{"formula": "chalcopyrite CuGaTe2", "sg": "I-42d", "case": "(102) surface", "xc": "r²SCAN+rVV10", "surface energy [J/m2]": 0.54}
{"formula": "(21-31)-oriented HoRh3Ge7 surface", "sg": "R-3c, no. 167", "xc": "r²SCAN+rVV10", "surface energy [J/m2]": 1.43}
{"formula": "(01-15)-oriented Li2BiCo3O8 surface", "sg": "R-3m, no. 166", "case": "nonmagnetic calculation", "xc": "r²SCAN+U", "remark": "may be polar", "surface energy [J/m2]": 1.43}
{"formula": "Pt8In2P", "sg": "P4/mmm", "case": "(001) surface", "xc": "r²SCAN", "surface energy [J/m2]": 1.42}
{"formula": "(331)-oriented cubic Cs2AgBiBr6 surface", "xc": "r²SCAN+rVV10", "surface energy [J/m2]": 0.28}
{"formula": "(120)-oriented SrCo2Ga3 surface", "sg": "Cmcm, no. 63", "xc": "r²SCAN", "surface energy [J/m2]": 1.22}
{"formula": "(100)-oriented ordered Mg0.25Cd0.75S surface", "sg": "P-43m, no. 215", "xc": "r²SCAN+rVV10", "surface energy [J/m2]": 0.77}
{"formula": "(10-10)-oriented CaZnSeS surface", "sg": "P3m1, no. 156", "xc": "r²SCAN", "surface energy [J/m2]": 0.39}
{"formula": "Sc4HfN5", "sg": "I4/mmm", "case": "(001) surface", "xc": "r²SCAN", "surface energy [J/m2]": 1.48}
{"formula": "CaBi2Ta2O9", "sg": "I4/mmm", "case": "(103) surface", "xc": "r²SCAN", "remark": "perhaps lowered by a distortion", "surface energy [J/m2]": 1.04}
{"formula": "(102)-oriented Y5Ag2Bi surface", "sg": "I4/mcm, no. 140", "xc": "r²SCAN", "surface energy [J/m2]": 1.04}
{"formula": "Co2Si3", "sg": "Pcca", "case": "(012) surface, no spin", "xc": "r²SCAN", "surface energy [J/m2]": 1.14}